First-principles data

Pb2SnZnS4 in Pm by DFT (PBEsol) (remark: without LO-TO splitting) => highest optical phonon frequency at Γ 307 cm⁻¹
trigonal AsSeCl in P3m1, 3 GPa by r2SCAN+D3(BJ) => volume per atom 22 A^3/atom